Calculated properties

At the HSE06+SOC level, holes in Rb2Zn3S4 (Ibam) shows a Seebeck coefficient (1e+18 cm⁻³ doping, 600 K) of 780 uV/K, a Seebeck coefficient (1e+19 cm⁻³ doping, 600 K) of 582 uV/K, a Seebeck coefficient (1e+20 cm⁻³ doping, 600 K) of 384 uV/K and a Seebeck coefficient (1e+21 cm⁻³ doping, 600 K) of 191 uV/K.
According to r2SCAN+SOC, n-type conduction in Ge3Te2Se (C2/m, #12) (remark: The undoped crystal's own electrons and holes change the coefficient by 10 μV/K or more up to 10¹⁸ per cm³ at 300 K, up to 10¹⁹ at 600 K and up to 10²⁰ at 900 K, and the second set's often at heavier doping and lower temperature too. Those values, of which some even have their sign reversed, hang on the gap, and on giving electrons and holes the same relaxation time. r2SCAN usually makes a gap too narrow. HSE06 gives these bands a gap of 0.31 eV) has a maximum power factor divided by relaxation time at 300 K with a Seebeck coefficient magnitude of at least 100 μV/K of 40 ×10¹⁰ W/(m K² s).
At the r2SCAN level, Zn2MnPd2O8 (C2/m, #12) shows a specific heat capacity at constant volume cV (T = 298 K) of 0.455 J g⁻¹ K⁻¹.
At the HSE06 level, Sr2CaIrO6 (P21/c) shows an optical dielectric constant of 4.74, a RI of 2.18, a birefringence magnitude of 0.042, a sub-gap reflectivity R of 0.137 and a high-frequency polarizability α∞ of 18.2 Å³ per formula unit.